Calculated properties

| Crystal | Space group | System | Functional | Remark | Result |
|---|---|---|---|---|---|
| ferroelectric orthorhombic HfO₂ | - | Ta_Hf-La_Hf complex, most stable geometry for each charge state | r2SCAN meta-GGA | the supercell may bias an open shell's anisotropy; not checked against measurements | lowest principal value of the force dipole tensor at defect charge q = -3, Fermi level at the top of the valence band (positive when it dilates the crystal) 16.0 eV; median eigenvalue of P_ij for q = -3 and E_F = E_v (positive = lattice expansion) 21.0 eV; maximum eigenvalue of the elastic dipole tensor P_ij for q = -3 and E_F = E_VBM (positive = expansive) 39.9 eV |
| V_O defect in the interface region of a-La₂O₃ on a-HfO₂ | - | 0.4 Å deep in the a-HfO₂ layer measured from interface 2, bonded to 3 Hf and 1 La | HSE06 hybrid DFT | one site in one model; the glass itself may hold the carrier; not converged with the cell's size; this method missed its lab check; includes rebonding | E − E_V of amorphous La₂O₃ for the vertical -1 → -2 transition 4.96 eV; relaxation energy after the vertical transition from charge -1 to -2 0.68 eV; E − E_V of amorphous La₂O₃ for the vertical -2 → -1 transition 2.99 eV; relaxation energy after the vertical transition from charge -2 to -1 1.28 eV; mass-weighted atomic displacement on charge capture or emission, ΔQ (-1/-2) 12.1 amu^½ Å |
| [Ba(H₂O)₉]²⁺ + NH₃ ⇌ [Ba(NH₃)(H₂O)₈]²⁺ + H₂O in water | - | - | PBE0-D3(BJ)/SMD//B3LYP-D4 with no outer waters | the same calculation in ωB97M-V/SMD missed its lab check; the method's mean absolute error on like measurements is 10.0 log units | log10 of the stability constant at 25 °C 0.3 |
| pristine (110) facet of Cu | - | ordered monolayer of the amine C4H11N (R-NH2 → RNH2*, R = butyl) | r²SCAN+rVV10 on rev-vdW-DF2 geometries | not checked against measurements; a thicker slab binds a little more weakly; a small difference, which magnifies errors | energy change per molecule added on taking the packing density from 3.72 to 4.46 per nm² (negative if energy is released) -0.7 eV; energy change per molecule added on taking the packing density from 4.46 to 5.58 per nm² (negative if energy is released) -0.8 eV |
| rutile GeO₂ | #136 | point defect Cd_Ge, charge 0, spin 1, about D2h symmetry, nucleus: O with 2 Ge at 1.84 Å and 1 Cd at 2.04 Å, 2.04 Å from the atom with the most spin, mean of 2 alike | r²SCAN on HSE06 geometries | in a test radical the isotropic part was over 25% off the all-electron value | isotropic hyperfine interaction with the oxygen-17 nucleus -34.1 MHz; ¹⁷O anisotropic hfi parameter (A∥ − a)/2 -16.4 MHz |
| amorphous oxide with a metal composition of In:Ga:Zn = 1:4:1 | - | O atom (bonded to 1 In and 2 Ga; 3.49 Å from the defect) at interstitial H (charge +1; as a hydroxyl; nearest metals Zn at 2.4 Å, In at 2.7 Å, In at 2.8 Å, Zn at 2.9 Å and Ga at 3.2 Å) | HSE06 on r²SCAN geometries | such values missed their lab check; a learned potential made the glass | C_Q (e²qQ/h) of ¹⁷O 5.13 MHz |
| otherwise clean Si(001)-2×1 with rebonded SB steps | - | reaction SiCl3* → SiCl2* + Cl* (decomposition of an adsorbed fragment; the group's Cl moves to a surface Si atom that is two bonds from its site, and its Si atom bonds to a surface Si atom that is bonded to its site) at two neighbouring rebonded atoms at a step's foot (Si-SiCl3 and Si-Cl), 4.73 nm² cell | HSE06-D3(BJ)//r²SCAN+rVV10 | not checked against measurements; a bare dimer is flat rather than buckled in some state; its electronic state is in doubt; the steps were kept buckled, though a level form with spins is lower in some methods | Δ_rE -0.60 eV; reaction energy for forming the product at the most favorable site found -0.95 eV |
| bare Pd(111) | - | Cl atom (bonded to 3 Pd of the surface) of the adsorbed product of the step TiCl4 → TiCl3* + Cl*, coverage 0.95 per nm² | RPBE ΔSCF on r²SCAN+rVV10 geometries | its lab check passed, but had no case like this; the product may have lower forms | Cl 2p3/2 BE (vs. E_F, one-point calibration to experiment) 198.06 eV |